DFT results

compound & case & theory & remark & segregation energy from the film's middle (negative if favorable) [eV per Ba] \\
\hline
a free-standing (001) film of 6 cation layers cut from polar orthorhombic (Pca21) ZrO2 & polar axis c, 1×2 cell, with 2 × (OH⁻ added on the positive face and H⁺ added on the negative face), doped with 1 Ba for Zr and 1 O vacancy per 53 Å² cell, dopants in the outermost cation layer at the polarization's positive face & PBEsol on r²SCAN+rVV10 geometries & the same calculation in r2SCAN+rVV10 missed its lab check; includes a lasting rearrangement of the host & -1.961 \\
a free-standing (101) film of 6 cation layers cut from anatase (I41/amd) TiO2 & 2×1 cell, bare, doped with 1 Ba for Ti and 1 O vacancy per 39 Å² cell, dopants in the second cation layer & r²SCAN on r²SCAN+rVV10 geometries & the same calculation in r2SCAN+rVV10 missed its lab check & -0.584 \\